Simulation summary

bare TiN(100), reaction [C6H5N]H* + Mo(NMe2)4 → [C6H5N]Mo(NMe2)3* + HNMe2 (Mo(NMe2)4 = tetrakis(dimethylamido)molybdenum) at a full inhibitor layer of aniline (bound by aniline → C6H6N* + ½ H2; 4.5 per nm²), less one molecule per cell,, 1.78 nm² cell by r2SCAN+rVV10 -> Bader charge of the reacting H atom at the transition state 0.46 e, Bader charge of the reacting Mo atom at the transition state 2.07 e
otherwise uncovered Si0.75Ge0.25(001)-2×1, commensurate with the silicon lattice at −1.0% strain, reaction H* + H* → H2(g) (recombinative desorption) at neighbouring atoms of two dimers in one row (Si-H and Ge-H), 2.36 nm² cell by HSE06-D3(BJ)//r2SCAN+rVV10 (remark: not checked against measurements; one random arrangement of the alloy) -> reaction energy (to the separated products) 1.24 eV, reaction energy (to the adsorbed products, before desorption) 1.14 eV, desorption energy of the gaseous product 0.10 eV
single gas-phase pair of neutral Li and Br atoms, lowest electronic state found, relative to the separate atoms by scalar-relativistic LDA (remark: not checked against measurements) -> interaction energy (1.4 Å apart) 1.794 eV, interaction energy (1.5 Å apart) -0.597 eV, interaction energy (1.6 Å apart) -2.228 eV, interaction energy (1.8 Å apart) -4.008 eV
single Re atom on freestanding 1H-MoS2 monolayer with one S vacancy in the top S layer by RPBE on r2SCAN+rVV10 geometries (remark: the same calculation in r2SCAN+rVV10 missed its lab check) -> energy relative to an adatom on the pristine sheet (at the transition state for passing through) 0.67 eV
solid copper (Fm-3m), etch reaction Cu(s) + HCl(g) + PF3(g) → CuCl(PF3)(g) + 0.5 H2(g) by r2SCAN+rVV10 -> overall reaction energy per atom removed 0.39 eV
missing oxygen atom in a low-density amorphous InGaZnO4 network of 5.24 g/cm³, 168-atom sample no. 3 by HISS + transition-state theory with r2SCAN prefactors (remark: a learned potential made the glass; not checked against measurements; corrected for the glass's own relaxation) -> activation energy of the defect's diffusivity (charge +2, 100 to 400 °C) 1.98 eV, log10 of the diffusivity's Arrhenius prefactor in cm²/s (charge +2, 100 to 400 °C) 1.1
polar o-ZrO2 with 6.25% of the cations replaced by Si, stress-free, one quasi-random Zr30Si2O64 cell, uniform polarization reversal with the polar and spacer layers swapping roles by r2SCAN+rVV10 -> mean travel of the anions relative to the cations 0.430 Å, effective charge of an anion over its travel -1.95 e
HfO2(-111) (monoclinic, clean surface), ordered monolayer of the thiol C6H5F9S (R-SH → RS* + H*, R = 1H,1H,2H,2H-perfluorohexyl, H* on a surface anion), 2.29 molecules per nm², 1 per cell by rev-vdW-DF2 (remark: this kind of calculation missed its lab check) -> monolayer thickness (from the uncoated surface's top atom to the molecules', not counting H) 6.5 Å
amorphous Si3N4 surface with 4.3 NH2 nm⁻² and 4.3 NH nm⁻², reaction [C2H3O2]* + Hf(OtBu)4 → OtBu* + [C2H3O2]Hf(OtBu)3 (Hf(OtBu)4 = tetrakis(tert-butoxo)hafnium) at a full inhibitor layer of acetic acid (bound by AcOH + NH2* → C2H3O2* + NH3; 4.3 per nm²), less one molecule per cell,, 1.16 nm² cell by r2SCAN+rVV10 (remark: an unconfirmed saddle; one patch of a glass that a learned potential made; the slab has a lower form) -> Bader charge of the reacting Si atom at the transition state 3.07 e, Bader charge of the reacting Hf atom at the transition state 2.69 e
the gas-phase protolysis SiF4 + HI → SiF3I + HF by ωB97M-V//ωB97X-D3(BJ) -> Eckart tunneling factor at the highest transition state (100 °C) 1.2, Eckart tunneling factor at the highest transition state (200 °C) 1.1, Eckart tunneling factor at the highest transition state (300 °C) 1.1, Eckart tunneling factor at the highest transition state (400 °C) 1
NiSi (MnP prototype), (110) twin boundary, C interstitial, one solute atom per 0.68 nm² by RPBE (remark: not checked against measurements; the fracture surfaces are metastable) -> Rice-Wang change in the work of separation per solute atom (negative if embrittling) (solute left where the cleavage finds it) -0.25 eV
gaseous AlH(OiPr), name: hydrido(isopropoxo)aluminium by binary-encounter-Bethe (BEB) theory on Hartree-Fock orbitals with an ωB97M-V threshold (remark: not checked against measurements) -> peak total electron-impact ionization cross section 12.8 Å², electron energy at the peak of the ionization cross section 72 eV
heavily bismuth-doped Si3Ge (P-4m2) with 12.5% germanium-site substitution (1.5×10²¹ cm⁻³), ordered alloy, periodic array of neutral dopants, at the undoped r2SCAN lattice, no spin-orbit coupling by HSE06 on r2SCAN geometries (remark: this method missed its lab check) -> optical effective mass along c (undoped host with as many electrons in rigid bands) 0.470 m_e, optical effective mass perpendicular to c (undoped host with as many electrons in rigid bands) 0.435 m_e
single gas-phase pair of neutral Cu and Rb atoms, lowest electronic state found, head-on collision, by centre-of-mass energy by scalar-relativistic ωB97M-V (remark: not checked against measurements) -> distance of closest approach (at 1 eV) 1.970 Å, distance of closest approach (at 3 eV) 1.796 Å, distance of closest approach (at 10 eV) 1.542 Å, distance of closest approach (at 30 eV) 1.295 Å, distance of closest approach (at 100 eV) 1.025 Å, distance of closest approach (at 300 eV) 0.806 Å
a-InZnO (In:Zn = 1:2), O atom (bonded to 2 In and 2 Zn; 3.98 Å from the defect) at interstitial H (charge -1; as H on metal; nearest metals In at 1.9 Å, In at 1.9 Å, In at 3.1 Å, Zn at 3.1 Å and Zn at 3.2 Å) by r²SCAN (remark: such values missed their lab check; a learned potential made the glass; usually not the lowest form at this charge) -> quadrupole coupling C_Q of ¹⁷O 1.55 MHz, field-gradient asymmetry η 0.68
Mn3 cluster adsorbed on monolayer WS2, unreacted with the surface by r2SCAN+rVV10 (remark: this method missed its lab check; its magnetic state differs between methods) -> energy of the heaped or upright form less the flat-lying form 0.64 eV